MnZn2CoSe4 (manganese zinc cobalt selenide) [P-42m], +1.5% axial strain in the [001] direction by AM05 => density of states within about 0.2 eV of the Fermi level 0.752 states/eV per atom, spin polarisation near the Fermi level -11.27 %, largest spin moment on one atom 3.982 μB
At4HgIn [I-4] by HSE06 hybrid DFT => density of states within about 0.2 eV of the Fermi level 0.454 states/eV per atom
P2Te [P21/m] by BEEF-vdW => density of states within about 0.2 eV of the Fermi level 0.066 states/eV per atom
HfRu2Ga intermetallic [P4/mmm] by DFT (PBEsol) => density of states within about 0.2 eV of the Fermi level 0.569 states/eV per atom, mean Fermi velocity 4.395 10⁵ m/s, shear modulus (Hill average) 92.70 GPa, Young's modulus (Hill average) 243.7 GPa, elastic constant C11 323.8 GPa, elastic constant C12 165.5 GPa
Ge2SiSn [R3m] by GAM => density of states within about 0.2 eV of the Fermi level 0.047 states/eV per atom
CaZn2WAs4 [I-42m] by vdW-DF2 => density of states within about 0.2 eV of the Fermi level 0.127 states/eV per atom
AgTaWMo intermetallic [Pm] by HSE12s => density of states within about 0.2 eV of the Fermi level 0.684 states/eV per atom, mean Fermi velocity 3.830 10⁵ m/s
NbNi2 [Immm] by LAK => density of states within about 0.2 eV of the Fermi level 0.680 states/eV per atom, mean Fermi velocity 3.750 10⁵ m/s
SrCdZn [P4/nmm] by DFT (PBEsol) => density of states within about 0.2 eV of the Fermi level 0.655 states/eV per atom, shear modulus (Hill average) 17.29 GPa, Young's modulus (Hill average) 44.75 GPa, elastic constant C11 54.46 GPa, elastic constant C12 23.19 GPa, elastic constant C13 30.10 GPa
VCo intermetallic [Pm-3m] by TM => density of states within about 0.2 eV of the Fermi level 0.706 states/eV per atom, mean Fermi velocity 2.825 10⁵ m/s, spin polarisation near the Fermi level 67.26 %, largest spin moment on one atom 1.330 μB
TiRu2P2 (titanium ruthenium phosphide) [I4/mmm], in the unit cell of ScRu2P2 by TM => density of states within about 0.2 eV of the Fermi level 0.551 states/eV per atom
ScHf4Ti intermetallic [Amm2], (100) plane strained biaxially by +2.4%, remaining dimensions unchanged by WC => density of states within about 0.2 eV of the Fermi level 0.815 states/eV per atom